Simulation summary

| crystal | symmetry | functional | larger of the electron and hole density-of-states effective masses (r2SCAN) [mₑ] |
|---|---|---|---|
| tetragonal PdAgCs₂Cl₅ | P4/mmm | a calculation of effective masses (r2SCAN on HSE06's structure, without spin-orbit coupling) | 3.32 |